Sc2FePtC (scandium iron platinum carbide) in P4/mmm, no. 123 by DFT-r2SCAN -> bulk modulus 139 GPa
SbO(PO4) in C2/c, no. 15 by DFT-r2SCAN -> bulk modulus 101 GPa